* amorphous gallium zinc oxide with an atomic Ga:Zn ratio of 2:1, Ga atom (bonded to 4 O at 1.80 to 1.93 Å) (the lower in coupling of 2 such), pristine, quenched model 5: r²SCAN with semicore states (remark: such values missed their lab check; a learned potential made the glass) ⁷¹Ga quadrupolar coupling constant C_Q -20.7 MHz
* TiTaN2 (I41/amd, No. 141), Ge interstitial, ordered alloy: optB86b-vdW on r²SCAN geometries (remark: not checked against measurements; it pushes an atom of N off its site) dissolution energy of Ge, referenced to bulk Ge 9.27 eV
* Ga on Hf's site near the interface of amorphous HfO2 on amorphous In3GaZn2O8, 5.8 Å into the amorphous HfO2 from interface 2, at a site bonded to 6 O: TASK (remark: one site in one model; involves a charge at which the stack's own anions bond to each other; the same calculation in HSE06 missed its lab check) +1/-1 trap level above the valence band edge of amorphous In3GaZn2O8 0.35 eV
* thermal ALD of NiSi on Ni/Si-terminated NiSi(010) (axes b < a < c) from Ni(EtCp)2, then SiH3Cl, doses: 10 Pa for 2 s then 100 Pa for 10 s, with 5 s purges: a mean-field microkinetic model on optB88-vdW//rev-vdW-DF2 (worse than guessing on published processes) (remark: this model missed its lab check; growth from the precursor alone may be false; the model has no sink for the precursor's carbon, so any that stays limits growth; unlimited, CVD-like growth from an endless supply of gas, off the film's composition, with solid SiC favoured) net number of Ni atoms deposited per unit area per cycle at 200 °C 0.22 atoms/nm², net number of Si atoms deposited per unit area per cycle at 200 °C 0.43 atoms/nm²
* F/Ge(110) at a coverage of one F on every top-layer Ge atom, etch step (*Ge)(*GeF)2GeF + HCl(g) → (*Ge)(*GeF)GeClF + *GeHF (HCl breaking the Ge-Ge chain bond), 1.36 nm² slab model: HSE06-D3(BJ)//r²SCAN+rVV10 (remark: not checked against measurements; other bonds change too) relative energy of the product at the best site found (separated reactants as zero) 0.44 eV
* film of SiO2 on (001) Si0.75Ge0.25 fully strained to Si, Ge atom (bonded to 3 Si at 2.39 to 2.47 Å; 2.0 Å from the defect's centre; 6.6 Å into the Si0.75Ge0.25 from the interface) at a Ge vacancy (charge -1; spin moment 1 μB; 7.7 Å into the Si0.75Ge0.25 from the interface) in a stack: HSE06 ΔSCF (remark: atoms' shifts narrowly missed their lab check; one small model of the interface; the alloy is an ordered stand-in; the mean of any spin-split line) defect-induced shift in the Ge 2p binding energy of the same atom -0.78 eV
* amorphous In-Zn oxide (In:Zn = 1:3), 18 In atoms, defect-free, quenched sample 6: r²SCAN with semicore states (remark: such values missed their lab check, which had only other elements; a learned potential made the glass) absolute indium-115 quadrupolar coupling C_Q averaged over all indium atoms 202 MHz, mean absolute ¹¹⁵In C_Q of the 9 InO5 sites 175 MHz, mean absolute ¹¹⁵In C_Q of the 8 InO6 sites 217 MHz
* amorphous In-Ga oxide (In:Ga = 1:1), In atom (bonded to 5 O; 3.72 Å from the defect) at an O vacancy holding one H (charge -1; as H on metal; the missing O was bonded to 2 In and 1 Ga; nearest metals Ga at 1.9 Å, In at 2.3 Å, In at 2.5 Å, In at 3.6 Å and Ga at 3.7 Å): DFT-r2SCAN (remark: such values missed their lab check, which had only other elements; a learned potential made the glass; it may ionize in a larger cell; metals trap two of the electrons, and in HSE06 such forms are almost never as stable as charge +1; the sign means little, as η is near 1) ¹¹⁵In C_Q 147 MHz, quadrupolar asymmetry 0.96